DFT results

With rev-vdW-DF2, we obtain for the reaction Ru(C2H4)Cp(CO)2* → RuCp(CO)2* + C2H4* on Ru(0001) (remark: this method puts whole depositions too far uphill) a ΔrE for separately adsorbed species of -0.07 eV.
With r2SCAN+rVV10//rev-vdW-DF2, we obtain for Pt(CH3)(CO)2* → Pt(CO)2* + CH3* on Si-terminated PtSi(011) (b < a < c) (remark: this method puts whole depositions too far uphill) a ΔrE for separately adsorbed species of -1.92 eV.
Calculations on CH3OH(a) → CH3(a) + OH(a) on Rh(111) precovered with 6.0 × 10¹⁴ CO/cm² (1.01 nm² cell) with r2SCAN+rVV10//rev-vdW-DF2 (remark: not checked against measurements; the slab's lower magnetic state isn't used) yield a ΔrE for separately adsorbed species of 0.08 eV.
Calculations on the reaction WF6 → WF5* + F* at a full inhibitor layer of aniline (bound by aniline + OH* → C6H6N* + H2O; 4.5 per nm²), less one molecule per cell, on a-Al2O3 with a surface OH coverage of 7.2 per nm² (1.11 nm² cell) with optB88-vdW//r2SCAN+rVV10 (remark: not checked against measurements; one patch of a glass that a learned potential made; the slab has a lower form) yield a reaction energy from the separated reactants to the adsorbed products of -0.44 eV.
Calculations on the reaction O-H* + SiMe3(NMe2) → O-SiMe3* + HNMe2 (SiMe3(NMe2) = (dimethylamino)trimethylsilane) on Cu2O(100) with bridging OH at an areal density of 5.6/nm², standing in for copper's native oxide (1.43 nm² cell) with optB88-vdW//r2SCAN+rVV10 (remark: not checked against measurements) yield a reaction energy from the separated reactants to the adsorbed products of -1.79 eV, a ΔE_rxn (separated reactants → separated products) of -1.04 eV and a gaseous product desorption energy of 0.75 eV.
Calculations on the etch step (*Si)2(*SiCl)Si• + FNO(g) → (*Si)2(*SiCl)SiF + NO(g) (the dangling bond taking F from FNO) on (2×1)-reconstructed Si(100) surface with each dimer atom capped by a single Cl (1.18 nm² cell) with RPBE//r2SCAN+rVV10 (remark: not checked against measurements) yield a ΔE (separated reactants → separated products) of -2.45 eV, a ΔE (separated reactants → adsorbed products) of -2.39 eV and an E_des of the gaseous product of -0.06 eV.
Calculations on Mo(CH2CHCH2)* → Mo* + CH2CHCH2* on the Mo(111) surface with rev-vdW-DF2 (remark: this method puts whole depositions too far uphill) yield a ΔrE for separately adsorbed species of 0.29 eV.
With rev-vdW-DF2//r2SCAN+rVV10, we obtain for the reaction C4H12NSi* + H2O → C4H13NOSi + H* at a full inhibitor layer of bis(dimethylamino)dimethylsilane (bound by SiMe2(NMe2)2 → SiC4H12N* + C2H6N*; 1.1 per nm²) on clean TiN(100) (1.78 nm² cell) (remark: r2SCAN+rVV10 missed its lab check on layers' densities and losses) a ΔE_rxn (separated reactants → separated products) of 0.92 eV.
With RPBE//rev-vdW-DF2, we obtain for conversion of the ring species cyclo[C(CCH)CCHCHCH]* to cyclo[C(CCH)CCCHCH]* with release of H* onto Ir(211) (remark: not checked against measurements) a ΔrE for separately adsorbed species of -0.04 eV.
Calculations on the reaction SiH2Cl* → SiH2* + Cl* (decomposition of an adsorbed fragment; the group's Cl moves to a surface Ge atom that is three or more bonds from its site, and its Si atom bonds to a surface Ge atom that is two bonds from its site) at the two atoms of one dimer (Ge-SiH2Cl and Ge-Cl) on otherwise clean Si(001)-(2×1) with a Ge top layer (2.36 nm² cell) with HSE06-D3(BJ)//r2SCAN+rVV10 (remark: not checked against measurements) yield a ΔE_rxn, product at the best site found of -0.03 eV.
With r2SCAN+rVV10//rev-vdW-DF2, we obtain for the reaction CuCl* + BH2* → Cu* + BH2Cl* on Cu(111) (remark: this method puts whole depositions too far uphill) a ΔrE for separately adsorbed species of 0.08 eV.
Calculations on the reaction C2H5* → CH3* + CH2* on Al/Ni-terminated NiAl(110) with r2SCAN+rVV10//rev-vdW-DF2 (remark: not checked against measurements) yield a ΔrE for separately adsorbed species of 0.45 eV.
With RPBE//rev-vdW-DF2, we obtain for Ta(CH3)3Cl2* + Al(CH3)3* → Al(CH3)3Cl* + Ta(CH3)3Cl* on Al3Ta(110) (Al termination) (remark: this method puts whole depositions too far uphill; an adsorbed state has a lower form, perhaps behind a barrier) a ΔrE for separately adsorbed species of -0.89 eV.
With rev-vdW-DF2, we obtain for Al(C2H5)2(ads) → Al(C2H5)(ads) + C2H5(ads) on mixed-terminated (Al/Co) CoAl(110) (remark: this method puts whole depositions too far uphill) a ΔrE for separately adsorbed species of -0.44 eV.
With RPBE//r2SCAN+rVV10, we obtain for the reaction H* + H* → H2(g) (recombinative desorption) at neighbouring atoms of two dimers in one row (Si-H and Si-H) on otherwise clean Si0.75Ge0.25(001)(2×1) of an unrelaxed epilayer lattice-locked to silicon, −1.0% biaxial strain (2.36 nm² cell) (remark: not checked against measurements; one random arrangement of the alloy) an energy of reaction to the separated products of 1.35 eV, a reaction energy to the adsorbed products, before desorption of 1.39 eV and a ΔE_des of the gaseous product of -0.03 eV.
Calculations on the reaction MoCl5 → MoCl4* + Cl* at a full inhibitor layer of aniline (bound by aniline + OH* → C6H6N* + H2O; 4.2 per nm²) on amorphous HfO2 with 6.7 OH per nm² (1.19 nm² cell) with r2SCAN+rVV10 (remark: not checked against measurements; a surface atom is drawn up, over an unknown barrier; one patch of a glass that a learned potential made) yield a reaction energy from the separated reactants to the adsorbed products of -0.18 eV.
Calculations on the reaction MoO2Cl2 → MoO2Cl* + Cl* at a full inhibitor layer of aniline (bound by aniline → aniline*; 1.8 per nm²) on Pt(111) (clean surface) (1.67 nm² cell) with r2SCAN+rVV10 (remark: not checked against measurements) yield a reaction energy from the separated reactants to the adsorbed products of -1.90 eV.
Calculations on the reaction Si-N + CH3OH → Si-OCH3 + H-N of one molecule with one Si-N bond in hydrogenated a-SiCN containing 39 atom % H (Si36N22C28H54 supercell) (at one 1.72 Å bond picked as typical, with the attacked Si bonded to 2 N and 2 C, and the leaving N to 3 Si at angles of 113° and 121° to the bond) with rev-vdW-DF2 on r2SCAN+rVV10 geometries (remark: the same calculation in r2SCAN+rVV10 missed its lab check on reaction energies; the glass is a bond-switching model; the attacked bond doesn't fully break) yield an energy of reaction from the separated gas molecule and glass, negative when energetically favored of 1.27 eV.
With rev-vdW-DF2, we obtain for CH3C(CH)NCCH(a) → CH3C(C)NCCH(a) + H(a) on CoSi(100)-Co/Si (remark: not checked against measurements) a ΔrE for separately adsorbed species of 0.61 eV.
Calculations on the reaction O-SiMe3* + AlCl3 → O-AlCl2* + SiMe3Cl (inhibitor's displacement; following O-H* + SiMe3(NMe2) → O-SiMe3* + HNMe2; the grafted Si is bonded to one O of the surface) on alpha-cristobalite SiO2 (101) surface, single silanol coverage 4.9 /nm² (1.63 nm² cell) with RPBE//r2SCAN+rVV10 (remark: not checked against measurements; other bonds change too) yield a ΔE_rxn from the separated reactants to the separated products of -0.57 eV, a ΔE_rxn from the separated reactants to the adsorbed products, prior to desorption of -0.37 eV and a ΔE_des of the gaseous product of -0.21 eV.
Calculations on CoH(PF3)2(ads) → CoH(PF3)(ads) + PF3(ads) on CoSi2(111) with Si termination with RPBE//rev-vdW-DF2 (remark: this method puts whole depositions too far uphill) yield a ΔrE for separately adsorbed species of -1.00 eV.
Calculations on the reaction CoO(tmeda)* → Co(tmeda)* + O* on Co(0001) (tmeda: tetramethylethylenediamine) with RPBE//rev-vdW-DF2 (remark: this method puts whole depositions too far uphill) yield a ΔrE for separately adsorbed species of -0.09 eV.
With rev-vdW-DF2, we obtain for COOH* -> CO2* + H* on γ-TiAl(110) with Al termination (remark: not checked against measurements) a ΔrE for separately adsorbed species of -1.04 eV.
With rev-vdW-DF2, we obtain for the Br-transfer step from adsorbed BHBr to the W(110) surface, BHBr* → BH* + Br* (remark: not checked against measurements) a ΔrE for separately adsorbed species of -0.92 eV.
With RPBE//r2SCAN+rVV10, we obtain for the etch step HBr(g) → Br (on 4 Ni) + H (on 4 Ni) (HBr breaking its H-Br bond) on clean Ni(100) slab (0.96 nm² cell) (remark: not checked against measurements) a product energy with respect to the separated reactants of -1.78 eV.
With r2SCAN on r2SCAN+rVV10 geometries, we obtain for the reaction Si-O + NH3 → Si-NH2 + H-O of one molecule with one Si-O bond in organosilicate glass (SiCOH) with CH2 as a quarter of its bridges (modelled as Si32C16O48H32) (at one 1.62 Å bond picked as typical, with the attacked Si bonded to 4 O, and the leaving O to 2 Si at an angle of 136° to the bond) (remark: the same calculation in r2SCAN+rVV10 missed its lab check on reaction energies; the glass is a bond-switching model) an energy of reaction from the separated gas molecule and glass, negative when energetically favored of 1.43 eV.
With rev-vdW-DF2, we obtain for F atom transfer from adsorbed Al(CH3)ClF to the Al-terminated Al3Ti(110) surface, leaving Al(CH3)Cl* (remark: this method puts whole depositions too far uphill) a ΔrE for separately adsorbed species of 0.43 eV.
With rev-vdW-DF2//r2SCAN+rVV10, we obtain for the reaction N-H* + SiH2(NEt2)2 → N-SiH(NEt2)2* + H2 (SiH2(NEt2)2 = bis(diethylamino)silane) on amorphous Si3N4 film surface with NH2 and NH site densities of 4.3 and 4.3 nm⁻², respectively (2.33 nm² cell) (remark: not checked against measurements; its edge-sharing tetrahedra may be unusually reactive; one patch of a glass that a learned potential made; the slab has a lower form) a reaction energy from the separated reactants to the adsorbed products of -0.80 eV, a ΔE_rxn (separated reactants → separated products) of -0.72 eV, a reaction energy from the separated reactants to the separated products, with the surface annealed of -1.25 eV and a gaseous product desorption energy of 0.09 eV.
Calculations on the reaction N-H* + HfCp(NMe2)3 → N-Hf(NMe2)3* + CpH (HfCp(NMe2)3 = (cyclopentadienyl)tris(dimethylamido)hafnium) on AlN(0001) with 75% of the surface Al atoms bearing NH2 and 25% bearing NH3 (1.00 nm² cell) with HSE06-D3(BJ)//r2SCAN+rVV10 (remark: not checked against measurements; other bonds change too; the polar slab has an unscreened field) yield a ΔE_rxn (separated reactants → separated products) of 0.54 eV.
With r2SCAN+rVV10, we obtain for the etch step *GaCl + Cl2(g) → *GaCl-Cl + Cl (on 1 N) (Cl2 splitting its Cl-Cl bond; once the site has reacted with 1 Cl2) on clean GaN(10-10) (0.99 nm² cell) (remark: not checked against measurements; other bonds change too; the product is barely a minimum; the product isn't quite the equation's) a product energy with respect to the separated reactants of -2.41 eV.
With r2SCAN+rVV10, we obtain for the etch step *NbF + *F → NbF2(g) (the Nb is an adatom, and takes F from the terrace) on Nb(110) with 3.3 F per nm² on its terrace (1.23 nm² cell) (remark: not checked against measurements; the open-shell product is less sure) an E_rxn to the isolated products of 4.21 eV, an energy change on desorption of the gaseous product of 3.56 eV and a product desorption energy from the most stable adsorption geometry found of 4.49 eV.
Calculations on the reaction B-O + HF → B-F + H-O of one molecule with one B-O bond in borophosphosilicate glass (BPSG) with 3 B and 2 P atoms per 14 Si atoms (Si28B6P4O75 cell) (mean over 3 typical bonds) with rev-vdW-DF2 on r2SCAN+rVV10 geometries (remark: the same calculation in r2SCAN+rVV10 missed its lab check on reaction energies; the glass is a bond-switching model; at some sites the attacked bond doesn't fully break) yield an energy of reaction from the separated gas molecule and glass, negative when energetically favored of -0.24 eV.